Calculated properties

## Pt (space group Fm-3m), (311) surface, 15.4 Å slab, with a stepped cut in a cell of 2.79 × 9.24 Å, for the Pt atom 0.95 Å below the outermost atom
r2SCAN meta-GGA results
remark: a lower, probably false magnetic state was set aside
Bader charge: -0.03 e
shortest Pt-Pt distance: 2.686 Å

## gaseous Zr(OMe)4(OMe2)⁻, doublet, in loosely held pieces, anion of: (dimethyl ether)tetramethoxozirconium
ωB97X-D3(BJ) results
Hirshfeld charge on the Zr atom: 0.79 e
Hirshfeld spin population on the Zr atom: 0.04

## α-PbO<sub>2</sub>-type TiO<sub>2</sub> with 2 In substituted for Ti and 1 O vacancy per 16 formula units, relaxed to zero stress, lowest-energy configuration sampled, SG P1
r2SCAN+rVV10 results
remark: not checked against measurements; the α-PbO2-type cell's phonons weren't tested
mean bond length of Ti: 1.927 Å
effective coordination number of Ti: 5.3
mean bond length of In: 2.149 Å
effective coordination number of In: 5.8

## OH adsorbed on CsCl-type RuSi(110), Ru/Si termination, O precoverage 13.4 nm⁻², cell cross-section 0.97 nm^2
rev-vdW-DF2 results
remark: the surface itself rearranges; the layer rearranges into a lower form than its reference; may include a further rebuilding of the surface
shortest bond from adsorbate O to surface Si: 1.65 Å
O-H bond length within the adsorbate: 0.97 Å

## CH<sub>3</sub>OH* decomposition to CH<sub>2</sub>OH* + H* over Rh(111) in the presence of coadsorbed ethylcyclopentadienyl (EtCp) at 1.9 nm⁻², cell cross-section 1.57 nm^2
optB88-vdW//rev-vdW-DF2 results
remark: the same calculation in rev-vdW-DF2 missed its lab check on clean surfaces' barriers
activation barrier from the adsorbed reactant: 1.02 eV
reverse activation barrier from the separately adsorbed products: 0.95 eV
energy of the transition state relative to the gas-phase reactant: 0.34 eV

## zinc blende AlN with Li on 12.5% of the cation sites and V on 12.5% of the cation sites, stress-free, one quasi-random Al36Li6V6N48 cell
r2SCAN+rVV10 results
remark: not checked against measurements
lattice constant a: 4.393 Å

## the reaction SiHCl3* → SiCl3* + H* on Si-terminated MnP-type RhSi(011) (axes b < a < c) precovered with 12.6 Si per nm², 1.58 nm² cell
harmonic transition-state theory on RPBE//rev-vdW-DF2 results
remark: the search may have missed a lower arrangement of the layer; may be too fast, as any rise to the separated fragments isn't counted
log10 of the reaction probability per collision from the gas (300 °C): -10.3

## a-InZnO (In:Zn = 5:1), In atom (with a share of the trapped electrons; neighbours O at 2.06, 2.14 and 2.21 Å; nearest metal In at 2.94 Å; 1.52 Å from the defect) at an O vacancy with one H 2.8 Å away (charge -1; as H on metal; the missing O was bonded to 3 In; the metals nearest to the vacant site are In at 1.5 Å, In at 1.9 Å, In at 2.3 Å, In at 2.8 Å and In at 3.4 Å)
r2SCAN meta-GGA results
remark: a learned potential made the glass; metals trap two of the electrons, and in HSE06 such forms are almost never as stable as charge +1
gain of s electrons in the atom's sphere (relative to the same atom without the defect): 0.13